Calculated properties

With HSE06, we obtain for F in an interstitial position adjacent to Ga-site Be in GaN (charge -1, spin 1/2, about Cs symmetry, nucleus: N with 3 Ga at 1.87 to 1.92 Å and 1 F at 2.05 Å, with the most spin) an atomic p spin population ρp (PAW sphere) of 0.531 electrons.
Calculations on Zr-site Pt in monoclinic ZrO₂ (charge +2, spin 1, about C1 symmetry, nucleus: O with 1 Pt at 1.96 Å and 2 Zr at 2.36 to 2.42 Å, with the most spin) with HSE06 (remark: a lower, rearranged state exists) yield an atomic p spin population ρp (PAW sphere) of 0.629 electrons.
With HSE06, we obtain for Hf-site La in ferroelectric orthorhombic HfO₂ (charge +1, spin 1, about C1 symmetry, nucleus: O with 1 O at 2.08 Å and 4 Hf at 2.20 to 2.30 Å, 6.36 Å from the atom with the most spin) (remark: a lower, rearranged state exists; the defect's images may have set the spin's place; the electron may be partly the host's own) an atomic p spin population ρp (PAW sphere) of 0.331 electrons.